DFT results

Within PBE+D3(BJ), ordered CdS0.5Se0.5 in P-4m2 is found to have a calculated Eg^dir of 0.682 eV.